Calculated properties

Formula & Symmetry & System & Method & Remark & Result \\
\hline
splitting of adsorbed CH$_2$OH into adsorbed HCHO and one hydrogen adatom on the silicon-terminated (210) face of HfSi (axis lengths b < c < a) & - & - & harmonic transition-state theory on RPBE//rev-vdW-DF2 & - & log10 of the forward rate constant in s⁻¹ at 200 °C 6.7; log10 of the forward rate constant in s⁻¹ at 300 °C 7.7; log10 of the forward rate constant in s⁻¹ at 400 °C 8.5; log10 of the reverse rate constant in s⁻¹ at 300 °C, per site at unit coverages 1.6 \\
(001)-oriented polar orthorhombic Hf$_{0.5}$Zr$_{0.5}$O$_2$ (space group Pca2_1) between short-circuited (110)-oriented tungsten electrodes & - & 8 cation planes thick, ordered alloy, bcc W strained to fit the film, single domain, polarization counted from cubic fluorite, with Sn in place of all the outermost cations at its top interface, at the top electrode & PBEsol with a finer k-mesh on r2SCAN+rVV10 geometries & the same calculation in r2SCAN+rVV10 missed its lab check; an interface reacted; includes any change in the interface's bonding & switching-induced shift of the electron injection barrier (P away from minus toward the electrode) -0.11 eV \\
near-interface hydrogen interstitial in Al$_2$O$_3$/4H-SiC(0001) & - & 5.1 Å into the 4H-SiC from interface 2, the C face, (000-1), of 4H-SiC against Al2O3, bonded to 1 C + 1 Si at charge +1, bonded to 3 Si at charge -1 & HSE & one site in one model; this method missed its lab check & trap energy E$_T$ − E$_V$ for the +1/-1 transition, with E$_V$ of 4H-SiC 1.77 eV; +1/-1 transition level below the CBM of 4H-SiC 1.36 eV; +1/-1 trap level above the valence band edge of amorphous Al$_2$O$_3$ 4.33 eV; (+1/-1) charge transition level below the CBM of amorphous Al$_2$O$_3$ 1.11 eV \\
Hf1 O4 Zr1 & Pc & point defect Pt$_\text{Hf}$, polar orthorhombic phase, Hf and Zr in alternate (001) planes, charge -1, spin 1/2, about C1 symmetry, nucleus: Zr with 7 O at 2.03 to 2.28 Å, 3.22 Å from the atom with the most spin & HSE & - & local spin population from Voronoi analysis -0.003 electrons; N$_d$↑ − N$_d$↓ in the atom's PAW sphere -0.002 electrons \\
amorphous-phase Ga$_2$O$_3$ & - & Ga atom (bonded to 4 O; to 5 O without the defect; 2.89 Å from the defect) at an O vacancy holding two H (charge 0; as two H on metals; the missing O was bonded to 3 Ga; nearest metals Ga at 1.7 Å, Ga at 2.1 Å, Ga at 2.9 Å, Ga at 3.2 Å and Ga at 3.5 Å) & LAK on r2SCAN geometries & such values missed their lab check; a learned potential made the glass; the sign means little, as η is near 1 & ⁷¹Ga QCC (C_Q) 28.4 MHz \\
4H-SiC & P6$_3$mc & Cl$_\text{C}$-Ti$_\text{Si}$ associate, 4H polytype, charge -1, spin 1, on the quasi-cubic site of C and the quasi-cubic site of Si, about Cs symmetry, nucleus: Si with 4 C at 1.81 to 1.91 Å, 3.17 Å from the atom with the most spin, mean of 2 alike & r2SCAN on HSE06 geometries & - & local spin population from Voronoi analysis 0.013 electrons \\
MgAl$_2$O$_4$ spinel & Fd-3m & point defect Pt$_\text{Al}$ & r²SCAN & this charge state isn't settled & d$_{NN}$(Pt–O) at q = -1 2.05 Å; Pt displacement from the ideal lattice site, charge state -1 0.01 Å; d$_{NN}$(Pt–O) at q = -3 2.03 Å; Pt displacement from the ideal lattice site, charge state -3 1.08 Å \\
gaseous SiF2(hmds) & - & name: (bis(trimethylsilyl)amido)difluorosilicon & ωB97M-V//ωB97X-D3(BJ) & not checked against measurements & adiabatic electron affinity 2.13 eV \\
Al & Fm-3m & Cu-F pair (Cu on Al's site and F off-centre on a vacant Al site), 108-site supercell, 4.26 Å apart, on lattice sites 2.82 Å apart, sharing no host neighbours, F beside 3 Al & PBEsol on rescaled r2SCAN geometries & the same calculation in r2SCAN missed its lab check on indium's pairs in Cu and Ag; may include binding to the vacancy beside F; may not be converged with the k-mesh & binding energy (positive for attraction) -0.002 eV \\
gaseous InMe2(OH2) & - & name: aquadimethylindium & binary-encounter-Bethe (BEB) theory on G0W0 levels//ωB97X-D3(BJ) & not checked against measurements & electron ionization (EI) cross-section peak energy 72 eV \\
reaction Ta((CH3)3CN)(N(CH3)2)2N* + H* → Ta((CH3)3CN)(N(CH3)2)N* + HN(CH3)2* on N-terminated ε-TaN(10-11) & - & - & harmonic transition-state theory on rev-vdW-DF2 & this method missed its lab check on barriers & log10(k$_f$/s⁻¹) at 200 °C, per site at unit coverages -6.7; log10(k$_f$/s⁻¹) at 300 °C, per site at unit coverages -3.5; log10(k$_f$/s⁻¹) at 400 °C, per site at unit coverages -1.2; log10 of the reverse rate constant in s⁻¹ at 300 °C, per site at unit coverages -2.9 \\
amorphous In-Ga-Zn oxide (In:Ga:Zn = 5:1:6) & - & O atom (bonded to 1 Ga and 3 Zn; 3.57 Å from the defect) at an O vacancy with one H 2.7 Å away (charge -1; as H on metal; the missing O was bonded to 1 In and 3 Zn; the metals nearest to the vacant site are Zn at 1.6 Å, Zn at 1.8 Å, In at 2.0 Å, Zn at 2.2 Å and Zn at 3.1 Å) & HSE06 on r2SCAN geometries & such values missed their lab check; a learned potential made the glass; it may ionize in a larger cell; metals trap two of the electrons, and in HSE06 such forms are almost never as stable as charge +1 & oxygen-17 quadrupolar coupling C_Q -4.04 MHz \\
amorphous Ga-Zn oxide (Ga:Zn = 1:5) & - & O atom (bonded to 1 Ga and 3 Zn; 2.73 Å from the defect) at an O vacancy (charge 0; the missing O was bonded to 5 Zn; nearest metals Zn at 1.9 Å, Zn at 2.0 Å, Zn at 2.1 Å, Zn at 2.4 Å and Zn at 2.6 Å) & r²SCAN & not checked against measurements; a learned potential made the glass; with the core hole its sign may differ & initial-state O 1s core-level binding energy shift relative to the O average in the defect-free film 0.31 eV; O 1s BE shift (initial state only, same atom, defective minus pristine) 0.14 eV \\
intermediate for Si-O bond breaking in aqueous H$_3$PO$_4$ etching of SiO$_2$ (cluster model Si(OH)$_3$-OSi(OH)$_3$) & - & 6 further explicit waters, etchant at 1 mol/L, associative path; at this point: adduct & ωB97M-V/SMD//B3LYP-D4 & - & Si-O Wiberg bond order (bond to the leaving group) 0.66; partial charge on the central Si from IAO population analysis 1.87 e; IAO charge q(O) of the leaving atom -1.02 e \\
Mg1 O1 & - & Ti$_\text{Mg}$-H$_\text{i}$ associate, charge 0, spin 1/2, about Cs symmetry, nucleus: O with 6 Mg at 2.03 to 2.19 Å and 1 H at 2.04 Å, 3.65 Å from the atom with the most spin & HSE & - & isotropic hyperfine interaction with the oxygen-17 nucleus 5.82 MHz; anisotropic ¹⁷O hyperfine coupling constant b (A∥ = a + 2b) 0.85 MHz; oxygen-17 quadrupole coupling constant (QCC) 0.93 MHz; quadrupolar asymmetry parameter η$_Q$ 0.07; local spin population from Voronoi analysis -0.006 electrons; PAW-sphere s spin population of the atom -0.001 electrons \\
Mo3 Si1 & Pm-3n & Br$_\text{i}$ diffusion, under 1 bar each of HBr and H2, as if the solution stayed dilute and no compound formed & PBEsol + harmonic transition-state theory on rescaled r2SCAN geometries and vibrations & not checked against measurements; the small cell strains the interstitial, raising its energy; the small cell strains the saddle, raising its energy & common logarithm of the permeability coefficient in atoms per metre per second at 100 °C -120.1; common logarithm of the permeability coefficient in atoms per metre per second at 400 °C -59.2; common logarithm of the permeability coefficient in atoms per metre per second at 800 °C -30.9 \\